Computed values

unsupported (100) nanosheet comprising 6 cationic layers of orthorhombic Pca21-Hf₀.₅Zr₀.₅O₂, 1 HCl adsorbed for every 26 Å² of each face, alternately stacked Hf and Zr planes, polar direction parallel to c
functional: r2SCAN+rVV10
remark: not checked against measurements
mean bond length of Cl bound to 2 cations (at the polarization's negative face): 2.60 Å
mean Bader charge of Cl bound to 2 cations (at the polarization's negative face): -0.65 e
mean bond length of O bound to 2 cations (at the polarization's negative face): 1.98 Å
mean Bader charge of O bound to 2 cations (at the polarization's negative face): -1.22 e
mean bond length of O bound to 3 cations (at the polarization's negative face): 2.12 Å
mean Bader charge of O bound to 3 cations (at the polarization's negative face): -1.33 e

unsupported (001) nanosheet comprising 6 cationic layers of orthorhombic Pca21-ZrO₂, c is the polar axis, 1 O per 27 Å² exchanged for Cl on each surface (2 Cl per O), faces assigned from the as-cleaved polarization
functional: r2SCAN+rVV10
remark: not checked against measurements; the film left that phase as it relaxed, and what it became depends on the search
mean bond length of Cl bound to 2 cations (at the polarization's positive face): 2.61 Å
mean Bader charge of Cl bound to 2 cations (at the polarization's positive face): -0.64 e
mean bond length of O bound to 2 cations (at the polarization's positive face): 1.91 Å
mean Bader charge of O bound to 2 cations (at the polarization's positive face): -1.14 e
mean bond length of O bound to 4 cations (at the polarization's positive face): 2.19 Å
mean Bader charge of O bound to 4 cations (at the polarization's positive face): -1.36 e